Formula  Space group  Case  Functional  Remark  ¹⁴N NQCC [MHz]  Integrated spin magnetization in the atom's Voronoi volume [electrons]
wurtzite AlN  P63mc  Zn on Al's site next to interstitial H, charge -1, spin 1/2, about Cs symmetry, nucleus: N with 4 Al at 1.87 to 1.92 Å and 1 H at 2.14 Å, 2.14 Å from the atom with the most spin  r2SCAN on HSE06 geometries  this charge is never the stable one  0.12  0.055